Calculated properties

| compound | symmetry | system | theory | remark | result | experimental value |
|---|---|---|---|---|---|---|
| DyNbS₄ | I4̄m2 | - | PBEsol | - | cell volume per atom 23.5 Å³/atom | - |
| Ba₃HfTi₂O₉ | Amm2 | - | MACE-MPA-0+D3(BJ) (machine-learned potential) | - | modulus of rigidity (Hill average) 84.94 GPa; Young's modulus (Voigt–Reuss–Hill average) 209.4 GPa; isotropic Poisson ratio (VRH) 0.232; aggregate compressional wave velocity VP 6.032 km s⁻¹; polycrystalline shear wave velocity 3.562 km s⁻¹; ΘD (elastic) 490.7 K | - |
| MoSSe | P63mc | -0.8% uniaxial strain along [1-100] | LDA | - | cell volume per atom 17.9 Å³/atom | - |
| In₂AlN₂As | Pm | biaxial ε∥ = -1.6%, (010) plane | r2SCAN | - | DOS within ~0.4 eV of EF 0.072 states/eV per atom | - |
| NiCu₄ | R3̄m | - | PBEsol | - | unit-cell parameter a 2.496 Å; lattice parameter c 30.72 Å; density 9.408 g/cm3; mean NN distance 2.486 Å; shortest center-to-vertex distance in the Ni coordination polyhedron 2.479 Å; longest Ni–X distance (X = first-shell neighbor) 2.496 Å | - |
| In₅BN₄P₂ | P3m1 | biaxial ε∥ = -1%, (0001) plane | PBEsol | - | cell volume per atom 16.1 Å³/atom | - |
| ordered CdS₀.₂Te₀.₈ | R3m | - | LDA | - | cell volume per atom 31.2 Å³/atom | - |
| CoNiSi₂ | P4mm | - | PBE | doubtful: it includes the strain energy of another functional's geometry | formation enthalpy -0.41 eV per atom | - |
| WSSe | - | sheet, +0.75% biaxial strain in its plane | HSE06 | - | theoretical VBM–CBM gap 2.22 eV | - |
| CdSnO2 | P4mm | - | HSE06@PBE | - | theoretical VBM–CBM gap 1.12 eV | - |
| Ga2NP | P-3m1 | - | rVV10 | - | cell volume per atom 18.2 Å³/atom | - |
| Sb₂Se₂Te | R3m | biaxial ε∥ = -1%, (0001) plane | HSE06 | doubtful: the step to a band edge, which was taken from another method's bands, may not hold here | theoretical VBM–CBM gap 0.32 eV | - |
| niobia | Pbam | uniaxially strained by +1% along [010], zero transverse strain | HSE06 | - | theoretical VBM–CBM gap 3.99 eV | unstrained Nb2O5 (orthorhombic, Pbam): band gap = 3.5 eV |
| MgCd₂Se₃ | P2₁ | uniaxially strained by +1% along [010], zero transverse strain | PBEsol | doubtful: it relaxed to a cell whose proportions differ from the given one's by over 8% | average electron effective mass 0.11 mₑ | - |
| Li₆ZnO₄ | P4₂/nmc | biaxial ε∥ = +1.5%, (001) plane | rigid-ion Morse (force field) | without LO-TO splitting | maximum zone-center phonon frequency (no LO-TO splitting) 718 cm^-1 | - |
| BiGaO₃ | R3c | - | LDA | - | elastic modulus C33 198.1 GPa; elastic modulus C44 53.25 GPa; isotropic Poisson ratio (VRH) 0.321; aggregate compressional wave velocity VP 4.827 km s⁻¹; polycrystalline shear wave velocity 2.478 km s⁻¹; ΘD (elastic) 364.2 K | - |
| HfZrCl8 | P2 | +0.75% biaxial strain in the (001) plane | r2SCAN+D3(BJ) | - | longest Hf–X distance (X = first-shell neighbor) 2.636 Å; strain component in the direction normal to (001) -0.291 % | - |
| Sc₃CoBC₃ | Cm | under uniaxial strain of +1.5% in the [100] direction | PBE | - | DOS within ~0.2 eV of EF 0.421 states/eV per atom; elastic strain energy 1.868 meV atom⁻¹; uniaxial tensile stress (negative in compression) 3.739 GPa | - |
| GeHfO₄ | P321 | - | r2SCAN | doubtful | directional harmonic mean hole mass ⟨1/mh*⟩⁻¹ 3.544 mₑ | - |
| Ge₂HfSnO₆ | P4/mmm | - | PBEsol | - | theoretical VBM–CBM gap 1.44 eV | - |
| W2Nb2S7Se | Pm | - | PBE | - | DOS within ~0.4 eV of EF 0.430 states/eV per atom | - |
| InPbI3 | Cmcm | - | r2SCAN | - | cell volume per atom 41.8 Å³/atom | - |
| Li6Hf2O7 | C2/c | - | PBE | - | formation enthalpy -2.67 eV per atom | - |
| CaTi2GeO6 | Fm-3m | - | LDA | doubtful | directional harmonic mean hole mass ⟨1/mh*⟩⁻¹ 1.262 mₑ | - |